Computed values

Within r2SCAN+rVV10, the reaction Si-C + HCl → Si-Cl + H-C of one molecule with one Si-C bond in amorphous Si-O-C network in which 9% of the atoms are C and none are H (model stoichiometry Si42C10O64) (r(Si–C) = 1.88 Å, one bond chosen for a low product energy, attacked SiO_3C_1, leaving CSi_4, angles to the bond 108°, 110°, 128°) (remark: the glass is a bond-switching model) is found to have a zero-point shift in the energy of the molecular precursor state at the bond (free gas and empty glass as reference) of 0.04 eV and a change in zero-point energy on reaction (from the free molecule and the empty glass) of 0.17 eV.